Calculated properties

BaCr₂PaO₈ (#2) by r2SCAN+U -> magnetization 0.17 T
RbCe(CO₃)₂ (#15) by r2SCAN+U -> magnetization 0.079 T
Mn₂Pd₃CuIn₂ (#160) by DFT-r2SCAN -> magnetization 0.81 T, electron spin polarisation at ε_F -6 %
C₂₈H₂₄CoN₁₈ (#2) by r2SCAN+rVV10 -> magnetization 0.050 T
La₄FeOS₆ (#186) by DFT-r2SCAN -> magnetization 0.18 T
CaAc₃Mn₄O₁₂ (#38) by r2SCAN+U -> magnetization 0.72 T, electron spin polarisation at ε_F 100 %
LiNiTc₂O₈ (#164) by r2SCAN+U -> magnetization 0.077 T, electron spin polarisation at ε_F -100 %
Rb₃CaCr₂Br₉ (#164) by r2SCAN+U+rVV10 -> magnetization 0.20 T, electron spin polarisation at ε_F 100 %
C₉H₂₀ClO₃PV (#2) by r2SCAN+rVV10 -> magnetization 0.038 T
TiTaNi₁₄ (#123) by DFT-r2SCAN -> magnetization 0.36 T, electron spin polarisation at ε_F -79 %
EuPuN₂ (#166) by DFT-r2SCAN -> magnetization 2.03 T, electron spin polarisation at ε_F 100 %
SrCu3Pd4O12 (Im-3) by r2SCAN+U -> magnetization 0.17 T, electron spin polarisation at ε_F 80 %
Pd8Au (I4/mmm) by DFT-r2SCAN -> magnetization 0.21 T, electron spin polarisation at ε_F -53 %
Li₃NiMn₃O₈ (#2) by r2SCAN+U -> magnetization 0.66 T
RhPd₁₄Cu (#38) by DFT-r2SCAN -> magnetization 0.34 T, electron spin polarisation at ε_F -65 %
La6RuSb2 (P-62m) by r2SCAN+rVV10 -> magnetization 0.098 T, electron spin polarisation at ε_F -11 %
Fr₃MoS₄ (#59) by r2SCAN+rVV10 -> magnetization 0.041 T, electron spin polarisation at ε_F 100 %
LaSc2Zn6 (P6/mmm) by DFT-r2SCAN -> magnetization 0.048 T, electron spin polarisation at ε_F 28 %
K₅O₂Cl₂ (#12) by r2SCAN+rVV10 -> magnetization 0.049 T, electron spin polarisation at ε_F -100 %
RbLiFeBr₄ (#82) by r2SCAN+U+rVV10 -> magnetization 0.19 T
Li₂AcPuF₈ (#82) by DFT-r2SCAN -> magnetization 0.35 T
PdRhO₄ (#43) by DFT-r2SCAN -> magnetization 0.19 T, electron spin polarisation at ε_F -95 %
CrAmS₃ (#62) by DFT-r2SCAN -> magnetization 1.11 T, electron spin polarisation at ε_F 97 %
Ba₄PuCl₁₀ (#87) by r2SCAN+rVV10 -> magnetization 0.15 T